Calculated properties

We ran r2SCAN+rVV10//rev-vdW-DF2 on cyclo[C(CHCH)CHCHCHCHCH] adsorbed on Ru(10-15) (remark: the same calculation in rev-vdW-DF2 missed its lab check) and found that its formation energy (against CH4(g) and H2(g)) is 6.26 eV.
We ran DFT-r2SCAN on a substitutional nitrogen impurity (N_O) in low-density (5.53 g cm⁻³) amorphous InGaZnO$_{4}$ (averaged over sites, Fermi level at E$_{C}$, chemical potentials from ½N$_{2}$ and ½O$_{2}$) (remark: a learned potential made the glass; not checked against measurements, and a related check on crystals missed; a single hole may be bound too weakly) and found that its formation energy (charge 0) is 4.57 eV.
We ran optB88-vdW//rev-vdW-DF2 on Mo(110) with adsorbed SiC (remark: the same calculation in rev-vdW-DF2 missed its lab check) and found that its formation energy (against CH4(g), SiH4(g) and H2(g)) is 0.19 eV.
We ran DFT-r2SCAN on Cl on O's site in amorphous Ga-Zn oxide (Ga:Zn = 2:1) (at an O site originally bonded to Ga at 1.85 Å, Ga at 2.03 Å, Zn at 2.12 Å, Zn at 2.15 Å, Fermi level at the conduction band minimum, against ½Cl2 and ½O2) (remark: a learned potential made the glass; not checked against measurements; one site in one model) and found that its formation energy (charge +1) is 1.61 eV.